First-principles data

compound, system, functional, remark, "Gibbs free energy rise ΔG (25 °C, between the two barrier-defining points of ωB97M-V) [kJ mol⁻¹]"
the aqueous cleavage of the Si-O bond of SiF3-OSiH3 (a cluster model of SiO2) by HF with acetic acid, "3 further explicit waters, etchant at 1 mol/L, its parts already together, associative path", B3LYP-D4/C-PCM, this method missed its lab check, 28.7
the aqueous cleavage of the Si-N bond of Si(OH)2F-NHSiH3 (a cluster model of silicon nitride) by F⁻, "3 further explicit waters, etchant at 1 mol/L, associative path", B3LYP-D4/C-PCM, this method missed its lab check; ωB97M-V's Si-N barriers are far below those from measured etch rates, 52.7
aqueous cleavage of the As-O bond of As(OH)2-OAs(OH)2 (a cluster model of the native oxide of a III-V compound of As) by water, "3 additional explicit water molecules, pure water, associative mechanism", B3LYP-D4/C-PCM, this method missed its lab check, 64.0
hydrolytic Si–O cleavage facilitated by aqueous ethylenediamine in a Si(OSiH3)F2-OSiH3 cluster representing SiO2, "3 additional explicit H₂O, etchant at 1 mol L⁻¹, associative reaction path", B3LYP-D4/C-PCM, this method missed its lab check, 38.7